Simulation summary

Within DSH, LiLa2AgO2Se2 (P-4m2) (on the lattice of LiLa2AgO2S2) is found to have a calculated band gap E<sub>g</sub> of 3.66 eV.

Within LDA, CoHfMnRh (F-43m, cubic) (remark: doubtful: it includes the strain energy of another functional's geometry) is found to have a formation enthalpy of -0.25 eV/atom.

Ag2MgSnSTe3 (Cc) was studied in HSE06, where its formation enthalpy equals -0.47 eV/atom.

Within PBEsol, HgB2GeO6 (R-3, rhombohedral) ((11-20)-plane biaxial strain: -2.25%) is found to have a hole eff. mass (directional harmonic avg.) of 1.738 m₀, an energy relative to the unstrained structure of 8.434 meV/atom and a mean in-plane stress (negative in compression) of -6.129 GPa.

SeTe<sub>7</sub>Zn<sub>8</sub> (Fmm2, orthorhombic) was studied in MACE-MPA-0 (machine-learned potential) (remark: without LO-TO splitting), where its highest phonon wavenumber at q = 0 (without LO–TO splitting) equals 189 1/cm.

Within PBEsol, common salt (+2.25% biaxial (110) strain at constant perpendicular cell length) is found to have a lowest zone-center optical phonon frequency (negative if imaginary) of 137.4 1/cm, a mean high-frequency relative permittivity of 2.529 and a directionally averaged long-wavelength refractive index of 1.590. In experiments on unstrained NaCl (Fm-3m), the refractive index is 1.5443 (visible light). In experiments on unstrained NaCl (NaCl structure, Fm-3m), the electronic permittivity is 2.25 (square of refractive index).

Within SCAN+rVV10, CrZn (P4/nmm, tetragonal) (in the unit cell of CrAl) is found to have an electronic density of states near the Fermi level (within about 0.2 eV) of 0.637 states/eV per atom and a mean Fermi speed of 2.945 10⁵ m/s.

Cu2CrGeSe4 (Pmn21) was studied in r²SCAN, where its magnetic moment equals 0.50 μ_B/atom.